V2GaB2 in Cmmm by DFT (PBEsol) → heat of formation -0.6 eV atom⁻¹